Simulation summary

ZrTeSe$_2$S$_2$ (P$\bar{1}$, triclinic) / PET-MAD-S 1.6+D3(BJ) (machine-learned potential) / bulk modulus B 30 GPa
InBN$_2$ (P$\bar{4}$m2, tetragonal) / LDA / bulk modulus B 229 GPa
Zn$_2$AuMg (I4/mmm, tetragonal) / PET-MAD-S 1.6 (machine-learned potential) / bulk modulus B 80 GPa
GaCuSi$_2$O$_6$ (R32, rhombohedral) / SevenNet-0 (machine-learned potential) / bulk modulus B 216 GPa
Pt$_4$MoZr (Pmmm, orthorhombic) / PET-MAD-S 1.6 (machine-learned potential) / bulk modulus B 207 GPa
ZnBeS$_2$ (Pmn2$_1$, orthorhombic) / PBEsol / bulk modulus B 86 GPa
Sc$_2$Ba$_2$P$_2$N (I4/mmm, tetragonal) / r²SCAN (remark: doubtful: it relaxed to a cell whose proportions differ from the given one's by over 8%) / bulk modulus B 28 GPa
strontium selenide (P6$_3$/mmc, hexagonal) / LDA / bulk modulus B 49 GPa; vs lab value: SrSe (Fm-3m): bulk modulus = 45 GPa
IrTiSi (Pnma, orthorhombic) / PET-OMAD-S (machine-learned potential) / bulk modulus B 205 GPa
Al$_2$SSe$_2$ (I4$_1$md, tetragonal) / PET-OMAD-S+D3(BJ) (machine-learned potential) / bulk modulus B 30 GPa
Ti2Au2In3Ga (Fmmm) / PET-MAD-S 1.6 (machine-learned potential) / bulk modulus B 94 GPa
ZnAgSc$_2$Ba (I4mm, tetragonal) / PBEsol / bulk modulus B 46 GPa